Q: What does r2SCAN give for Na4Pd2O (Pmma)?
A: The average volume per atom is 17.5 Å³ per atom.

Task: estimate the r2SCAN result for La2 O7 Pt2 (Fd$\bar{3}$m, cubic).
Answer: average volume per atom 13.3 Å³ per atom